Simulation summary

r²SCAN+rVV10 gives CsHg<sub>5</sub>Cl<sub>11</sub> (11-1) (C2/m, monoclinic) (terminated by a half-occupied layer of CsCl<sub>2</sub>, with Cl beneath, from the bulk band edges) an electron affinity of 4.0 eV.
DFT-r2SCAN gives Al<sub>5</sub>C<sub>3</sub>N (11-20) (P6<sub>3</sub>mc, hexagonal) (Al<sub>5</sub>C<sub>3</sub>N-terminated, with Al<sub>5</sub>C<sub>3</sub>N beneath, from the bulk band edges) an electron affinity of 3.2 eV.
DFT-HSE06 gives the (031) surface of RbLi6(BO3)2F (Pnma) (ending in 2 Li over Rb, from the bulk band edges) an electron affinity of -0.3 eV.
DFT-HSE06 gives the (101) surface of LaCuOS (P4/nmm) (ending in La over CuO, from the bulk band edges) an electron affinity of 0.3 eV.
r²SCAN+rVV10 predicts that the (100) surface of Mg3HgTe4 (P-43m) (ending in half a plane of Mg over 2 Te, from the bulk band edges) has an electron affinity of 5.0 eV.
DFT-r2SCAN gives Sn<sub>3</sub>(PO<sub>4</sub>)F<sub>3</sub> (11-20) (R3, rhombohedral) (Sn-terminated, with F beneath, from the bulk band edges) an electron affinity of 2.2 eV.
DFT-HSE06 predicts that the (111) surface of YSc5N6 (C2/m) (ending in Sc2N2 over YScN2, from the bulk band edges) has an electron affinity of 3.0 eV.
DFT-r2SCAN predicts that ScRhZn<sub>4</sub> (100) (F-43m, cubic) (terminated by a half-occupied layer of Rh, with 2 Zn beneath, from the bulk band edges) has an electron affinity of 3.8 eV.
DFT-HSE06 predicts that ammonium metaarsenite (10-1) (P2<sub>1</sub>/c, monoclinic) (HAs-terminated, with HO<sub>2</sub> beneath, from the bulk band edges) has an electron affinity of 0.8 eV.
r²SCAN+rVV10 gives the (100) surface of Ba3SnP3 (P21/c) (ending in Ba over SnP, from the bulk band edges) an electron affinity of 2.1 eV.
DFT-r2SCAN predicts that Mg<sub>2</sub>PN<sub>3</sub> (010) (Cmc2<sub>1</sub>, orthorhombic) (N-terminated, with Mg<sub>2</sub>P beneath, from the bulk band edges) has an electron affinity of 0.6 eV.
DFT-HSE06 predicts that KPrSiS<sub>4</sub> (10-1) (P2<sub>1</sub>, monoclinic) (Pr-terminated, with S beneath, from the bulk band edges) (remark: 4f levels left out) has an electron affinity of 2.1 eV.